Calculated properties

| formula | case | method | remark | dopant site energy relative to the mid-film position (negative = more stable) [eV per Al] |
|---|---|---|---|---|
| Pca2_1 HfO₂ (001) slab in vacuum (6 cation layers) | polar axis c, 1×2 cell, with 2 × (OH⁻ added on the positive face and H⁺ added on the negative face), doped with 2 Al for Hf and 1 O vacancy per 52 Å² cell, dopants in the outermost cation layer at the polarization's positive face | r2SCAN+rVV10 | this method missed its lab check; includes a lasting rearrangement of the host; the doped film is only metastable with the dopants in the middle | -0.883 |